Task: estimate the r2SCAN+rVV10 result for H-adsorbed wurtzite ZnO(10-10) (11.9 atoms/nm², initially bare) (1.34 nm² surface cell) (remark: a rebuilt layer, which a real surface needn't reach; from a provisional projection).
Answer: initial mean ICOHP of intact O–Zn backbonds, surface O later bonded to 1 added H -2.15 eV and final-state average ICOHP of the unbroken back bonds to Zn of surface O atoms having 1 added H neighbours -2.07 eV